{"formula": "Ba2AuInO4", "sg": "P4/mmm", "case": "neutral Ba vacancy, 32-atom cell", "xc": "vdW-DF-cx", "remark": "doubtful: the moment doesn't fit the electron count, so bands are partly filled on this k-mesh", "net magnetic moment of the simulation cell (spin only) [μB]": 1.887, "max. atomic spin moment ms [μB]": 0.169}
{"formula": "LiNbO₂", "sg": "No. 194", "case": "point defect Ir_Li, doped with 12.5% iridium", "xc": "PBEsol", "net magnetic moment of the simulation cell (spin only) [μB]": 2, "max. atomic spin moment ms [μB]": 1.346}
{"formula": "zinc-blende InP", "case": "neutral point defect V_In, supercell size: 32 atoms", "xc": "r2SCAN", "remark": "doubtful: the moment doesn't fit the electron count, so bands are partly filled on this k-mesh", "net magnetic moment of the simulation cell (spin only) [μB]": 1.889, "max. atomic spin moment ms [μB]": 0.236}
{"formula": "FrRb₃Se₂", "sg": "No. 115", "case": "neutral point defect V_Rb (site 1 of 3), supercell size: 24 atoms", "xc": "r2SCAN", "net magnetic moment of the simulation cell (spin only) [μB]": 0.997, "max. atomic spin moment ms [μB]": 0.151}